Computed values

PET-OMAD-S (machine-learned potential) predicts that GaAs (-4.5% uniaxial strain along [111]) has a strain energy of 17.43 meV/atom and a longitudinal stress in uniaxial tension (+) or compression (−) of -5.430 GPa.

PET-OMat-S (machine-learned potential) gives Li4GeO4 (#2) (-1% biaxial strain in the (001) plane) a strain energy of 0.932 meV/atom and a mean in-plane normal stress in the tension-positive convention of -1.480 GPa.

DFT-PBEsol predicts that hexagonal CrSi2 (-0.75% biaxial strain in the (0001) plane) has a strain energy of 1.918 meV/atom and a mean in-plane normal stress in the tension-positive convention of -3.549 GPa.

GFN1-xTB (tight binding) predicts that SnGeBi4Te8 (C2/m) (-0.75% biaxial strain in the (001) plane) (remark: doubtful: it relaxed to a cell whose proportions differ from the given one's by over 8%) has a strain energy of 0.423 meV/atom and a mean in-plane normal stress in the tension-positive convention of -0.337 GPa.

r2SCAN+D3(BJ) predicts that a two-dimensional crystal of Bi4Sb2Te9 (+1% biaxial strain in its plane) has a strain energy of 1.567 meV/atom and an average in-plane stress σ2D (+ tensile, − compressive) of 0.756 N/m.

DFT-PBEsol gives Ta2TiPbSe8 (#8) (+0.8% biaxial strain in the (001) plane) a strain energy of 0.952 meV/atom and a mean in-plane normal stress in the tension-positive convention of 0.810 GPa.

CHGNet 0.3.0 (machine-learned potential) predicts that Co2RuV3Si3 (#44) (+1.2% biaxial strain in the (001) plane) has a strain energy of 2.435 meV/atom and a mean in-plane normal stress in the tension-positive convention of 2.177 GPa.

PET-OMAD-S+D3(BJ) (machine-learned potential) gives Zn6SeTe5 (#156) (-2% uniaxial strain along [1-100]) a strain energy of 2.166 meV/atom and a longitudinal stress in uniaxial tension (+) or compression (−) of -1.309 GPa.

DFT (LDA) predicts that SnGe5Se2Te4 (#8) (+2% uniaxial strain along [001]) has a strain energy of 3.285 meV/atom and a longitudinal stress in uniaxial tension (+) or compression (−) of 1.953 GPa.

DFT-PBE gives BC2P (#17) (-3.6% uniaxial strain along [100]) a strain energy of 17.14 meV/atom and a longitudinal stress in uniaxial tension (+) or compression (−) of -17.93 GPa.

Tersoff (force field) predicts that ordered Ge0.25Si0.75 (#10) (+2.4% biaxial strain in the (001) plane) has a strain energy of 13.44 meV/atom and a mean in-plane normal stress in the tension-positive convention of 4.216 GPa.

DFT-PBEsol predicts that a two-dimensional crystal of Sb2SeTe2 (+2.25% biaxial strain in its plane) has a strain energy of 7.251 meV/atom, an average in-plane stress σ2D (+ tensile, − compressive) of 1.691 N/m and a hole effective mass (harmonic mean over directions) of 0.691 mₑ.

PET-OMAD-S+D3(BJ) (machine-learned potential) predicts that ordered AlSe0.75S0.25 (#156) (-1.5% biaxial strain in the (0001) plane) has a strain energy of 3.804 meV/atom and a mean in-plane normal stress in the tension-positive convention of -1.888 GPa.

DFT-PBE gives CuInC2O6 (R-3) (+2.25% biaxial strain in the (0001) plane) a strain energy of 5.261 meV/atom and a mean in-plane normal stress in the tension-positive convention of 3.680 GPa.

DFT-PBEsol predicts that Zn2SeTe (P3m1) (-1.5% biaxial strain in the (11-20) plane, other dimensions held) has a strain energy of 5.625 meV/atom and a mean in-plane normal stress in the tension-positive convention of -2.154 GPa.

PET-OMat-S (machine-learned potential) predicts that monoclinic InGaO3 (C2/m) (+0.8% biaxial strain in the (001) plane) has a strain energy of 1.315 meV/atom and a mean in-plane normal stress in the tension-positive convention of 1.987 GPa.